Computed values

La<sub>2</sub>TaRh<sub>3</sub>As<sub>4</sub> [P-4m2]
functional: DFT-r2SCAN
average Bader charge of La: 1.57 e
average Bader charge of Ta: 1.08 e
average Bader charge of Rh: -0.63 e
average Bader charge of As: -0.58 e

TiTeSe<sub>4</sub> [C2/m]
functional: DFT-HSE06
calculated band-gap energy: 0.39 eV